Computed values

## cubic LiZrRhPb intermetallic (F-43m, #216)
BLYP results
lowest zone-centre optic mode frequency (negative when imaginary): 129.7 1/cm
ε∞ (isotropic average): 22.28
zero-frequency electronic refractive index (directional average): 4.720
ne − no: 0.000

## tetragonal gold gallium telluride (AuGaTe2) (I-42d, #122)
r2SCAN results
lowest zone-centre optic mode frequency (negative when imaginary): 19.81 1/cm

## HfTiMnAu (P4mm)
PET-OMat-S (machine-learned potential) results
lowest zone-centre optic mode frequency (negative when imaginary): 69.61 1/cm

## ilmenite-type ZnSiO3 (R-3)
PBEsol results
lowest zone-centre optic mode frequency (negative when imaginary): 141.1 1/cm
κl,avg (300 K): 11.58 W/(m K)
basal-plane (⊥ c) lattice thermal conductivity at T = 300 K: 13.44 W/(m K)
orientation-averaged phonon thermal conductivity at 300 K for isotopically pure material: 11.83 W/(m K)

## tetragonal yttrium scandium indium nitride (Y2ScInN4) (P4/mmm, #123), biaxially strained by +3% in the (001) plane, cell otherwise fixed
PBEsol results
lowest zone-centre optic mode frequency (negative when imaginary): -230.3 1/cm

## rhombohedral niobium ruthenium silicide (NbRu3Si4) (R3, #146)
PBEsol results
lowest zone-centre optic mode frequency (negative when imaginary): 149.3 1/cm

## monoclinic TaNbPt2Pd8 intermetallic (C2/m, #12), uniaxial strain ε = +3% along [100]
r2SCAN results
lowest zone-centre optic mode frequency (negative when imaginary): 49.90 1/cm

## orthorhombic Ti4Ta4SiGe3 (Amm2, #38), biaxially strained by +2.4% in the (100) plane, cell otherwise fixed
MACE-MPA-0 (machine-learned potential) results
lowest zone-centre optic mode frequency (negative when imaginary): -52.44 1/cm

## orthorhombic tin triphosphide (SnP3) (Pmm2, #25), in the SnAs3 lattice
HSE06 results
lowest zone-centre optic mode frequency (negative when imaginary): -272.0 1/cm

## hexagonal K2Cu2SeTe (P-6m2, #187)
r2SCAN results
lowest zone-centre optic mode frequency (negative when imaginary): 33.78 1/cm

## hexagonal BaHgSn intermetallic (P-6m2, #187)
HSE06 results
lowest zone-centre optic mode frequency (negative when imaginary): 28.11 1/cm

## monoclinic CsK2RbAu2P2 (Pm, #6), (001) plane strained biaxially by -1%
r2SCAN results
lowest zone-centre optic mode frequency (negative when imaginary): 42.25 1/cm

## tetragonal NaHgSbTe4 (I-4, #82)
HSE06 results
lowest zone-centre optic mode frequency (negative when imaginary): 20.10 1/cm

## orthorhombic Cu2HgSnSe2Te2 (Fmm2, #42), uniaxial strain ε = -0.5% along [010]
SevenNet-0 (machine-learned potential) results
lowest zone-centre optic mode frequency (negative when imaginary): 31.31 1/cm

## Ta2Ge3 (I4/mmm)
PBEsol results
lowest zone-centre optic mode frequency (negative when imaginary): 81.61 1/cm
phonon resistivity ρph perpendicular to c at T = 300 K: 60.01 μΩ cm
phonon contribution to the c-axis resistivity at 300 K: 24.02 μΩ cm
total EPC strength λ: 0.681
300 K electron mean free path: 4.346 nm

## trigonal Ge2NiH6 (P-3m1, #164)
rVV10 results
lowest zone-centre optic mode frequency (negative when imaginary): 49.12 1/cm

## 1T-TiS2 (P-3m1), -1% uniaxial strain along [11-20]
rVV10 results
lowest zone-centre optic mode frequency (negative when imaginary): 112.9 1/cm

## orthorhombic Ru2CuAl intermetallic (Pmmm, #47)
PBEsol results
lowest zone-centre optic mode frequency (negative when imaginary): 158.5 1/cm

## D022 VPt3
r2SCAN results
lowest zone-centre optic mode frequency (negative when imaginary): 109.9 1/cm

## monoclinic sodium lanthanum silver telluride (NaLa2AgTe4) (P2/m, #10)
PBEsol results
lowest zone-centre optic mode frequency (negative when imaginary): -36.86 1/cm

## orthorhombic PtGaAl2 intermetallic (Cmcm, #63)
SevenNet-l3i5 (machine-learned potential) results
lowest zone-centre optic mode frequency (negative when imaginary): 47.81 1/cm

## CuAl2-type Ta2Ni (I4/mcm, #140), (001) plane strained biaxially by +1.5%
PBEsol results
lowest zone-centre optic mode frequency (negative when imaginary): 72.80 1/cm

## hexagonal YHCl2 (P63/mmc, #194), in the LaHCl2 lattice
rVV10 results
lowest zone-centre optic mode frequency (negative when imaginary): 20.94 1/cm

## In2Al3P4Sb (R3m)
HSE06 results
lowest zone-centre optic mode frequency (negative when imaginary): 44.38 1/cm